Calculated properties

Si/Ti-terminated TiSi(210) with one Si atom 3.4 Å below the surface replaced by Ga, axis convention b < c < a; BEEF-vdW on rescaled rev-vdW-DF2 geometries (remark: the same calculation in rev-vdW-DF2 missed its lab check on pure metals); substitution energy (Ga taken from gaseous GaH3 minus 3/2 H2, Si returned to solid Si): -0.57 eV; segregation energy (from the like site 5.0 Å deep, negative if this site is favored): 0.08 eV